{"formula": "Pb4Ge3Sn", "sg": "R3m", "xc": "DFT (PBE)", "crystal density [g/cm^3]": 6.885, "average nearest-neighbour interatomic distance [Å]": 2.783, "a [Å]": 4.618, "lattice constant c [Å]": 45.65, "average Pb-site bond length (4 nearest neighbors) [Å]": 2.862}
{"formula": "In5N2Sb2As", "sg": "C2", "xc": "DFT (PBEsol)", "crystal density [g/cm^3]": 6.359, "average nearest-neighbour interatomic distance [Å]": 2.354, "a [Å]": 12.72, "b [Å]": 5.793, "lattice constant c [Å]": 9.075, "β (conventional cell) [deg]": 134.0}
{"formula": "CdGe4S5", "sg": "I4/mmm", "xc": "DFT (PBEsol)", "crystal density [g/cm^3]": 4.874, "average nearest-neighbour interatomic distance [Å]": 2.651, "a [Å]": 3.786, "lattice constant c [Å]": 26.78, "average Cd-site bond length (6 nearest neighbors) [Å]": 2.688}
{"formula": "SrTiZn6Ge3", "sg": "P-6", "xc": "DFT (PBEsol)", "crystal density [g/cm^3]": 6.555, "average nearest-neighbour interatomic distance [Å]": 2.613, "a [Å]": 7.410, "lattice constant c [Å]": 3.972, "average Ti-site bond length (9 nearest neighbors) [Å]": 2.809}
{"formula": "GePbCSn", "sg": "Pmm2", "xc": "DFT (PBE)", "crystal density [g/cm^3]": 7.075, "average nearest-neighbour interatomic distance [Å]": 2.397, "a [Å]": 3.804, "b [Å]": 4.188, "lattice constant c [Å]": 6.048, "average Pb-site bond length (2 nearest neighbors) [Å]": 2.431}
{"formula": "Sr2ZrSnO6", "sg": "Fm-3m", "xc": "DFT (PBEsol)", "crystal density [g/cm^3]": 5.811, "average nearest-neighbour interatomic distance [Å]": 2.212, "a [Å]": 8.193, "average Sr-site bond length (12 nearest neighbors) [Å]": 2.897}
{"formula": "Ga3N2As", "sg": "P3m1", "xc": "DFT (PBEsol)", "crystal density [g/cm^3]": 5.885, "average nearest-neighbour interatomic distance [Å]": 2.029, "a [Å]": 3.419, "lattice constant c [Å]": 8.700, "average N-site bond length (4 nearest neighbors) [Å]": 2.026}
{"formula": "TiSnSi2O8", "sg": "Imm2", "xc": "DFT (PBE)", "crystal density [g/cm^3]": 4.933, "average nearest-neighbour interatomic distance [Å]": 1.815}